DFT results

With DFT-r2SCAN, we obtain for fluorite PtAl2(110) with one adsorbed N atom per cell (148 Å² surface cell) a mean Al-N bond length between added atoms and the substrate of 1.75 Å and a mean Pt-N bond length between added atoms and the substrate of 2.37 Å.
With r2SCAN+rVV10 on rescaled rev-vdW-DF2 geometries, we obtain for substitutional Al at the Ni site 1.6 Å below the Ni/Si-terminated NiSi(010) surface (b < a < c setting) (remark: the same calculation in rev-vdW-DF2 missed its lab check on pure metals; metastable, as a structure with a displaced host atom lies lower) a substitution energy (Al taken from solid Al, Ni returned to ferromagnetic solid Ni) of 1.60 eV and a segregation energy (from the like site 5.0 Å deep, negative if this site is favored) of -0.51 eV.
Calculations on a Zn atom (bonded to 4 O; 3.03 Å from the defect) at interstitial H (charge +1; as a hydroxyl; nearest metals Zn at 2.6 Å, In at 2.8 Å, Zn at 2.8 Å, In at 2.9 Å and Ga at 3.0 Å) in amorphous oxide with a metal composition of In:Ga:Zn = 5:1:3 with LAK on r2SCAN geometries (remark: such values missed their lab check; a learned potential made the glass; includes a lasting rearrangement of the glass) yield a quadrupole coupling C_Q of ⁶⁷Zn of 24.0 MHz.
Calculations on N on O's site in amorphous Ga-Zn oxide (Ga:Zn = 1:5) (at an O site originally bonded to Zn at 1.88 Å, Zn at 1.90 Å, Ga at 1.98 Å) with DD-PBE0 (remark: a learned potential made the glass; not checked against measurements, and a related check on crystals missed; a single hole may be bound too weakly; one site in one model; includes a lasting rearrangement of the glass) yield an effective correlation energy U of -0.23 eV.
With rev-vdW-DF2//r2SCAN+rVV10, we obtain for the reaction SiMe3(NEt2) → SiMe3* + NEt2* (SiMe3(NEt2) = (diethylamino)trimethylsilane) on bare Mo(110) (1.12 nm² cell) (remark: not checked against measurements) a reaction energy (from the separated reactants to the adsorbed products) of -2.26 eV.
Calculations on a freestanding (100)-oriented monoclinic HfO$_2$ (P21/c) thin film with a thickness of 6 cation layers (uncovered surfaces, 2×1 periodic cell) with r2SCAN+rVV10 (remark: not checked against measurements) yield a mean bond length of O bound to 2 cations (at the surface) of 1.97 Å, a mean Bader charge of O bound to 2 cations (at the surface) of -1.22 e, a mean bond length of O bound to 4 cations (at the surface) of 2.23 Å and a mean Bader charge of O bound to 4 cations (at the surface) of -1.38 e.
With PBE0-D3(BJ)//ωB97X-D3(BJ), we obtain for the gas-phase dissociation Bi(vinyl) → Bi + C2H3 (remark: not checked against measurements) a bond dissociation energy at 0 K of 2.18 eV.
With ωB97X-D3(BJ), we obtain for gaseous Pt(PMe3)⁺ (doublet, cation of: (trimethylphosphine)platinum) a zero-point energy of 3.149 eV.
With ωB97M-V/SMD//B3LYP-D4 with 12 explicit outer waters and a learned potential's vibrations, we obtain for the aqueous conversion of [LaF3(H2O)5] (square antiprismatic, singlet) to [LaF3(H2O)5] (dodecahedral, singlet) (remark: not checked against measurements; unsure by about 10 kJ/mol) a standard Gibbs energy change at 25 °C of 8.0 kJ/mol.
Calculations on r-TiO$_2$ (rutile phase) (C2/m film, (111) orientation, epitaxially clamped to RhO$_2$) with DFT-PBEsol (remark: not checked against measurements; its symmetry isn't settled) yield a lowest zone-center optical phonon (24-atom cell, no LO-TO splitting) of 9 cm-1 and a highest zone-center optical phonon (24-atom cell, no LO-TO splitting) of 826 cm-1.
Calculations on the gas-phase dissociation SnH3(SMe)⁻ → SnH3⁻ + SMe with ωB97M-V//ωB97X-D3(BJ) (remark: not checked against measurements) yield a dissociation energy at 0 K of 1.20 eV.
With LAK + Boltzmann transport with a constant mean free path, we obtain for Rb$_2$Sb$_4$Zn$_5$ [Cmcm] (after r2SCAN structural relaxation, unit cell with b < a < c) (remark: the same calculation in r2SCAN missed its lab check; without dispersion, so weakly bound layers or chains may lie too far apart; its Fermi surface is small, so slight doping could change this greatly; it has a gap, or nearly one, in some functional, so may be no metal; so anisotropic that a polycrystal's value can lie far from the mean) an apparent carrier density from the size of the mean Hall coefficient at 295 K of 0.00433 ×10²² cm⁻³ and a Hall mobility at 295 K per nm of mean free path of 10.2 cm²/(V s).